Compound; Symmetry; Case; Theory; Remark; Result
carbon; Fd-3m; Ge_C–v_C complex, charge +1, spin 1/2, about C2h symmetry, nucleus: Ge with 6 C at 2.02 to 2.04 Å, part of the defect, 2.02 Å from the atom with the most spin; HSE06; -; "net spin on the atom (in its Voronoi cell) -0.014 electrons; net s spin on the atom (in its PAW sphere) -0.018 electrons; net p spin on the atom (in its PAW sphere) -0.046 electrons; net d spin on the atom (in its PAW sphere) 0.054 electrons"
hexagonal lanthana; P-3m1; Co_La center, charge -2, spin 1, about C1 symmetry, nucleus: Co with 3 O at 1.91 to 2.29 Å and 2 La at 3.08 to 3.10 Å, part of the defect and with the most spin; DD-PBE0 on HSE06 geometries; not checked against measurements; quadrupole coupling eQVzz/h of ⁵⁹Co 98.9 MHz